{"compound": "PtMnO4", "space_group": "P2/m, monoclinic", "system": "temperature: 300", "method": "Boltzmann equation in PET-OMat, on a structure that the potential relaxed and DFT didn't", "average κL at room temperature (MLIP, BTE) [W/m·K]": 12.17, "largest principal value of the lattice thermal conductivity tensor at room temperature (machine learning interatomic potential, phonon BTE) [W/m·K]": 21.69, "κL along the lowest-κ direction at room temperature (MLIP, BTE) [W/m·K]": 5.96, "ratio of κL along the most conductive direction to that along the least conductive at room temperature (Boltzmann transport, ML interatomic potential)": 3.64, "isotopically pure mean κL at room temperature (MLIP, BTE) [W/m·K]": 12.21, "average phonon broadening relative to mode frequency at room temperature from the BTE with a machine-learning force field [%]": 2.29}
{"compound": "VMg2O3", "space_group": "P-3m1, trigonal", "system": "temperature: 300", "method": "Boltzmann equation in PET-OMat, on a structure that the potential relaxed and DFT didn't", "average κL at room temperature (MLIP, BTE) [W/m·K]": 19.32, "largest principal value of the lattice thermal conductivity tensor at room temperature (machine learning interatomic potential, phonon BTE) [W/m·K]": 21.36, "κL along the lowest-κ direction at room temperature (MLIP, BTE) [W/m·K]": 15.25, "ratio of κL along the most conductive direction to that along the least conductive at room temperature (Boltzmann transport, ML interatomic potential)": 1.40, "isotopically pure mean κL at room temperature (MLIP, BTE) [W/m·K]": 20.21, "average phonon broadening relative to mode frequency at room temperature from the BTE with a machine-learning force field [%]": 0.97}
{"compound": "ScBr3", "space_group": "R-3c, rhombohedral", "system": "temperature: 300", "method": "Boltzmann equation in PET-MAD, on a structure that the potential relaxed and DFT didn't", "average κL at room temperature (MLIP, BTE) [W/m·K]": 2.38, "largest principal value of the lattice thermal conductivity tensor at room temperature (machine learning interatomic potential, phonon BTE) [W/m·K]": 3.05, "κL along the lowest-κ direction at room temperature (MLIP, BTE) [W/m·K]": 2.05, "ratio of κL along the most conductive direction to that along the least conductive at room temperature (Boltzmann transport, ML interatomic potential)": 1.48, "isotopically pure mean κL at room temperature (MLIP, BTE) [W/m·K]": 2.40, "average phonon broadening relative to mode frequency at room temperature from the BTE with a machine-learning force field [%]": 2.42}
{"compound": "WMg3O6", "space_group": "R3, rhombohedral", "system": "temperature: 300", "method": "Boltzmann equation in PET-MAD, on a structure that the potential relaxed and DFT didn't", "average κL at room temperature (MLIP, BTE) [W/m·K]": 6.44, "largest principal value of the lattice thermal conductivity tensor at room temperature (machine learning interatomic potential, phonon BTE) [W/m·K]": 6.61, "κL along the lowest-κ direction at room temperature (MLIP, BTE) [W/m·K]": 6.10, "ratio of κL along the most conductive direction to that along the least conductive at room temperature (Boltzmann transport, ML interatomic potential)": 1.08, "isotopically pure mean κL at room temperature (MLIP, BTE) [W/m·K]": 6.49, "average phonon broadening relative to mode frequency at room temperature from the BTE with a machine-learning force field [%]": 1.77}
{"compound": "Ga11Cd3Ag3Te20", "space_group": "R3, rhombohedral", "system": "temperature: 300", "method": "Boltzmann equation in PET-MAD, on a structure that the potential relaxed and DFT didn't", "average κL at room temperature (MLIP, BTE) [W/m·K]": 0.21, "largest principal value of the lattice thermal conductivity tensor at room temperature (machine learning interatomic potential, phonon BTE) [W/m·K]": 0.25, "κL along the lowest-κ direction at room temperature (MLIP, BTE) [W/m·K]": 0.19, "ratio of κL along the most conductive direction to that along the least conductive at room temperature (Boltzmann transport, ML interatomic potential)": 1.32, "isotopically pure mean κL at room temperature (MLIP, BTE) [W/m·K]": 0.21, "average phonon broadening relative to mode frequency at room temperature from the BTE with a machine-learning force field [%]": 5.14}
{"compound": "YAuO2", "space_group": "P63/mmc", "system": "temperature: 300", "method": "Boltzmann equation in PET-MAD, on a structure that the potential relaxed and DFT didn't", "average κL at room temperature (MLIP, BTE) [W/m·K]": 14.59, "largest principal value of the lattice thermal conductivity tensor at room temperature (machine learning interatomic potential, phonon BTE) [W/m·K]": 18.50, "κL along the lowest-κ direction at room temperature (MLIP, BTE) [W/m·K]": 12.63, "ratio of κL along the most conductive direction to that along the least conductive at room temperature (Boltzmann transport, ML interatomic potential)": 1.46, "isotopically pure mean κL at room temperature (MLIP, BTE) [W/m·K]": 14.60, "average phonon broadening relative to mode frequency at room temperature from the BTE with a machine-learning force field [%]": 1.70}
{"compound": "GaMnTlO5", "space_group": "Pbam, orthorhombic", "system": "temperature: 300", "method": "Boltzmann equation in PET-OMat, on a structure that the potential relaxed and DFT didn't", "average κL at room temperature (MLIP, BTE) [W/m·K]": 2.11, "largest principal value of the lattice thermal conductivity tensor at room temperature (machine learning interatomic potential, phonon BTE) [W/m·K]": 2.80, "κL along the lowest-κ direction at room temperature (MLIP, BTE) [W/m·K]": 1.72, "ratio of κL along the most conductive direction to that along the least conductive at room temperature (Boltzmann transport, ML interatomic potential)": 1.63, "isotopically pure mean κL at room temperature (MLIP, BTE) [W/m·K]": 2.11, "average phonon broadening relative to mode frequency at room temperature from the BTE with a machine-learning force field [%]": 4.07}
{"compound": "MgV2O6", "space_group": "C2/m", "system": "temperature: 300", "method": "Boltzmann equation in PET-MAD, on a structure that the potential relaxed and DFT didn't", "average κL at room temperature (MLIP, BTE) [W/m·K]": 4.54, "largest principal value of the lattice thermal conductivity tensor at room temperature (machine learning interatomic potential, phonon BTE) [W/m·K]": 6.19, "κL along the lowest-κ direction at room temperature (MLIP, BTE) [W/m·K]": 3.12, "ratio of κL along the most conductive direction to that along the least conductive at room temperature (Boltzmann transport, ML interatomic potential)": 1.98, "isotopically pure mean κL at room temperature (MLIP, BTE) [W/m·K]": 4.56, "average phonon broadening relative to mode frequency at room temperature from the BTE with a machine-learning force field [%]": 3.82}
{"compound": "FeLiO2", "space_group": "R-3m, rhombohedral", "system": "temperature: 300", "method": "Boltzmann equation in PET-OMat, on a structure that the potential relaxed and DFT didn't", "average κL at room temperature (MLIP, BTE) [W/m·K]": 6.70, "largest principal value of the lattice thermal conductivity tensor at room temperature (machine learning interatomic potential, phonon BTE) [W/m·K]": 8.23, "κL along the lowest-κ direction at room temperature (MLIP, BTE) [W/m·K]": 3.63, "ratio of κL along the most conductive direction to that along the least conductive at room temperature (Boltzmann transport, ML interatomic potential)": 2.27, "isotopically pure mean κL at room temperature (MLIP, BTE) [W/m·K]": 6.74, "average phonon broadening relative to mode frequency at room temperature from the BTE with a machine-learning force field [%]": 4.97}
{"compound": "ZnHgSi2As4", "space_group": "I-4, tetragonal", "system": "temperature: 300, grain: 50", "method": "Boltzmann equation in PET-MAD, on a structure that the potential relaxed and DFT didn't", "average κL at room temperature (MLIP, BTE) [W/m·K]": 6.88, "largest principal value of the lattice thermal conductivity tensor at room temperature (machine learning interatomic potential, phonon BTE) [W/m·K]": 7.31, "κL along the lowest-κ direction at room temperature (MLIP, BTE) [W/m·K]": 6.01, "ratio of κL along the most conductive direction to that along the least conductive at room temperature (Boltzmann transport, ML interatomic potential)": 1.22, "isotopically pure mean κL at room temperature (MLIP, BTE) [W/m·K]": 7.02, "average phonon broadening relative to mode frequency at room temperature from the BTE with a machine-learning force field [%]": 0.88}
{"compound": "Dy2O2S", "space_group": "P-3m1", "system": "temperature: 300", "method": "Boltzmann equation in PET-OMat, on a structure that the potential relaxed and DFT didn't", "average κL at room temperature (MLIP, BTE) [W/m·K]": 13.17, "largest principal value of the lattice thermal conductivity tensor at room temperature (machine learning interatomic potential, phonon BTE) [W/m·K]": 14.90, "κL along the lowest-κ direction at room temperature (MLIP, BTE) [W/m·K]": 9.70, "ratio of κL along the most conductive direction to that along the least conductive at room temperature (Boltzmann transport, ML interatomic potential)": 1.54, "isotopically pure mean κL at room temperature (MLIP, BTE) [W/m·K]": 13.28, "average phonon broadening relative to mode frequency at room temperature from the BTE with a machine-learning force field [%]": 1.30}
{"compound": "ZnBeO2", "space_group": "P-4m2", "system": "temperature: 300, grain: 20", "method": "Boltzmann equation in PET-MAD, on a structure that the potential relaxed and DFT didn't", "average κL at room temperature (MLIP, BTE) [W/m·K]": 40.02, "largest principal value of the lattice thermal conductivity tensor at room temperature (machine learning interatomic potential, phonon BTE) [W/m·K]": 43.25, "κL along the lowest-κ direction at room temperature (MLIP, BTE) [W/m·K]": 33.55, "ratio of κL along the most conductive direction to that along the least conductive at room temperature (Boltzmann transport, ML interatomic potential)": 1.29, "isotopically pure mean κL at room temperature (MLIP, BTE) [W/m·K]": 44.65, "average phonon broadening relative to mode frequency at room temperature from the BTE with a machine-learning force field [%]": 0.72}
{"compound": "Ni3NaO6", "space_group": "C2/m, monoclinic", "system": "temperature: 300", "method": "Boltzmann equation in PET-OMat, on a structure that the potential relaxed and DFT didn't", "remark": "without scattering by spins", "average κL at room temperature (MLIP, BTE) [W/m·K]": 9.89, "largest principal value of the lattice thermal conductivity tensor at room temperature (machine learning interatomic potential, phonon BTE) [W/m·K]": 15.08, "κL along the lowest-κ direction at room temperature (MLIP, BTE) [W/m·K]": 1.32, "ratio of κL along the most conductive direction to that along the least conductive at room temperature (Boltzmann transport, ML interatomic potential)": 11.39, "isotopically pure mean κL at room temperature (MLIP, BTE) [W/m·K]": 10.13, "a-axis lattice thermal conductivity at room temperature (BTE, machine-learned potential) [W/m·K]": 13.27}
{"compound": "GaCuNi4Ti5Ge4", "space_group": "R3m, rhombohedral", "system": "temperature: 300", "method": "Boltzmann equation in PET-MAD, on a structure that the potential relaxed and DFT didn't", "average κL at room temperature (MLIP, BTE) [W/m·K]": 12.94, "largest principal value of the lattice thermal conductivity tensor at room temperature (machine learning interatomic potential, phonon BTE) [W/m·K]": 14.36, "κL along the lowest-κ direction at room temperature (MLIP, BTE) [W/m·K]": 10.11, "ratio of κL along the most conductive direction to that along the least conductive at room temperature (Boltzmann transport, ML interatomic potential)": 1.42, "isotopically pure mean κL at room temperature (MLIP, BTE) [W/m·K]": 13.65, "average phonon broadening relative to mode frequency at room temperature from the BTE with a machine-learning force field [%]": 0.51}
{"compound": "ordered Sn0.5Ge0.5Te", "space_group": "R3m, rhombohedral", "system": "temperature: 300", "method": "Boltzmann equation in PET-MAD, on a structure that the potential relaxed and DFT didn't", "average κL at room temperature (MLIP, BTE) [W/m·K]": 1.57, "largest principal value of the lattice thermal conductivity tensor at room temperature (machine learning interatomic potential, phonon BTE) [W/m·K]": 1.79, "κL along the lowest-κ direction at room temperature (MLIP, BTE) [W/m·K]": 1.15, "ratio of κL along the most conductive direction to that along the least conductive at room temperature (Boltzmann transport, ML interatomic potential)": 1.56, "isotopically pure mean κL at room temperature (MLIP, BTE) [W/m·K]": 1.59, "average phonon broadening relative to mode frequency at room temperature from the BTE with a machine-learning force field [%]": 3.03}
{"compound": "BeCsP", "space_group": "Pnma, orthorhombic", "system": "temperature: 300", "method": "Boltzmann equation in PET-MAD, on a structure that the potential relaxed and DFT didn't", "average κL at room temperature (MLIP, BTE) [W/m·K]": 3.78, "largest principal value of the lattice thermal conductivity tensor at room temperature (machine learning interatomic potential, phonon BTE) [W/m·K]": 10.02, "κL along the lowest-κ direction at room temperature (MLIP, BTE) [W/m·K]": 0.65, "ratio of κL along the most conductive direction to that along the least conductive at room temperature (Boltzmann transport, ML interatomic potential)": 15.53, "isotopically pure mean κL at room temperature (MLIP, BTE) [W/m·K]": 3.78, "average phonon broadening relative to mode frequency at room temperature from the BTE with a machine-learning force field [%]": 3.60}
{"compound": "Al2Ca7Si2Te6", "space_group": "P-3m1, trigonal", "system": "temperature: 300", "method": "Boltzmann equation in PET-MAD, on a structure that the potential relaxed and DFT didn't", "average κL at room temperature (MLIP, BTE) [W/m·K]": 3.65, "largest principal value of the lattice thermal conductivity tensor at room temperature (machine learning interatomic potential, phonon BTE) [W/m·K]": 4.12, "κL along the lowest-κ direction at room temperature (MLIP, BTE) [W/m·K]": 2.72, "ratio of κL along the most conductive direction to that along the least conductive at room temperature (Boltzmann transport, ML interatomic potential)": 1.52, "isotopically pure mean κL at room temperature (MLIP, BTE) [W/m·K]": 3.74, "average phonon broadening relative to mode frequency at room temperature from the BTE with a machine-learning force field [%]": 1.31}
{"compound": "GaZnSbTe", "space_group": "R3m, rhombohedral", "system": "temperature: 300", "method": "Boltzmann equation in PET-MAD, on a structure that the potential relaxed and DFT didn't", "average κL at room temperature (MLIP, BTE) [W/m·K]": 18.33, "largest principal value of the lattice thermal conductivity tensor at room temperature (machine learning interatomic potential, phonon BTE) [W/m·K]": 18.42, "κL along the lowest-κ direction at room temperature (MLIP, BTE) [W/m·K]": 18.15, "ratio of κL along the most conductive direction to that along the least conductive at room temperature (Boltzmann transport, ML interatomic potential)": 1.01, "isotopically pure mean κL at room temperature (MLIP, BTE) [W/m·K]": 18.87, "average phonon broadening relative to mode frequency at room temperature from the BTE with a machine-learning force field [%]": 0.70}
{"compound": "RhRu3Nb4Li3Ge4", "space_group": "P-43m, cubic", "system": "temperature: 300", "method": "Boltzmann equation in PET-MAD, on a structure that the potential relaxed and DFT didn't", "average κL at room temperature (MLIP, BTE) [W/m·K]": 10.93, "largest principal value of the lattice thermal conductivity tensor at room temperature (machine learning interatomic potential, phonon BTE) [W/m·K]": 10.93, "κL along the lowest-κ direction at room temperature (MLIP, BTE) [W/m·K]": 10.93, "ratio of κL along the most conductive direction to that along the least conductive at room temperature (Boltzmann transport, ML interatomic potential)": 1.00, "isotopically pure mean κL at room temperature (MLIP, BTE) [W/m·K]": 11.48, "average phonon broadening relative to mode frequency at room temperature from the BTE with a machine-learning force field [%]": 0.72}
{"compound": "Be2SiO4", "space_group": "R-3, rhombohedral", "system": "temperature: 300", "method": "Boltzmann equation in PET-MAD, on a structure that the potential relaxed and DFT didn't", "average κL at room temperature (MLIP, BTE) [W/m·K]": 59.98, "largest principal value of the lattice thermal conductivity tensor at room temperature (machine learning interatomic potential, phonon BTE) [W/m·K]": 81.01, "κL along the lowest-κ direction at room temperature (MLIP, BTE) [W/m·K]": 49.46, "ratio of κL along the most conductive direction to that along the least conductive at room temperature (Boltzmann transport, ML interatomic potential)": 1.64, "isotopically pure mean κL at room temperature (MLIP, BTE) [W/m·K]": 60.50, "average phonon broadening relative to mode frequency at room temperature from the BTE with a machine-learning force field [%]": 0.29}
{"compound": "Ga2LuLaBa4O10", "space_group": "P-1, triclinic", "system": "temperature: 300", "method": "Boltzmann equation in PET-MAD, on a structure that the potential relaxed and DFT didn't", "average κL at room temperature (MLIP, BTE) [W/m·K]": 1.25, "largest principal value of the lattice thermal conductivity tensor at room temperature (machine learning interatomic potential, phonon BTE) [W/m·K]": 1.29, "κL along the lowest-κ direction at room temperature (MLIP, BTE) [W/m·K]": 1.19, "ratio of κL along the most conductive direction to that along the least conductive at room temperature (Boltzmann transport, ML interatomic potential)": 1.08, "isotopically pure mean κL at room temperature (MLIP, BTE) [W/m·K]": 1.25, "average phonon broadening relative to mode frequency at room temperature from the BTE with a machine-learning force field [%]": 4.30}
{"compound": "Cs4TlPb2BiO6", "space_group": "P21", "system": "temperature: 300", "method": "Boltzmann equation in PET-MAD, on a structure that the potential relaxed and DFT didn't", "average κL at room temperature (MLIP, BTE) [W/m·K]": 0.60, "largest principal value of the lattice thermal conductivity tensor at room temperature (machine learning interatomic potential, phonon BTE) [W/m·K]": 0.66, "κL along the lowest-κ direction at room temperature (MLIP, BTE) [W/m·K]": 0.52, "ratio of κL along the most conductive direction to that along the least conductive at room temperature (Boltzmann transport, ML interatomic potential)": 1.27, "isotopically pure mean κL at room temperature (MLIP, BTE) [W/m·K]": 0.60, "average phonon broadening relative to mode frequency at room temperature from the BTE with a machine-learning force field [%]": 7.94}
{"compound": "NiTe2O5", "space_group": "Pbcn", "system": "temperature: 300", "method": "Boltzmann equation in PET-OMat, on a structure that the potential relaxed and DFT didn't", "average κL at room temperature (MLIP, BTE) [W/m·K]": 2.28, "largest principal value of the lattice thermal conductivity tensor at room temperature (machine learning interatomic potential, phonon BTE) [W/m·K]": 2.62, "κL along the lowest-κ direction at room temperature (MLIP, BTE) [W/m·K]": 2.08, "ratio of κL along the most conductive direction to that along the least conductive at room temperature (Boltzmann transport, ML interatomic potential)": 1.26, "isotopically pure mean κL at room temperature (MLIP, BTE) [W/m·K]": 2.29, "average phonon broadening relative to mode frequency at room temperature from the BTE with a machine-learning force field [%]": 3.09}
{"compound": "Mg2YNaS4", "space_group": "P-3m1, trigonal", "system": "temperature: 300", "method": "Boltzmann equation in PET-MAD, on a structure that the potential relaxed and DFT didn't", "average κL at room temperature (MLIP, BTE) [W/m·K]": 7.32, "largest principal value of the lattice thermal conductivity tensor at room temperature (machine learning interatomic potential, phonon BTE) [W/m·K]": 9.63, "κL along the lowest-κ direction at room temperature (MLIP, BTE) [W/m·K]": 2.70, "ratio of κL along the most conductive direction to that along the least conductive at room temperature (Boltzmann transport, ML interatomic potential)": 3.57, "isotopically pure mean κL at room temperature (MLIP, BTE) [W/m·K]": 7.46, "average phonon broadening relative to mode frequency at room temperature from the BTE with a machine-learning force field [%]": 1.40}